Simulation summary

the MgZr (100) surface in P4/nmm, tetragonal (9.2 Å film) was studied in vdW-DF3-opt1, where its work function φ equals 3.58 eV.

The (100) surface of TiV2N in P4/nmm (4.5 Å film) was studied in r2SCAN+D3(BJ)-ATM, where its work function φ equals 3.54 eV.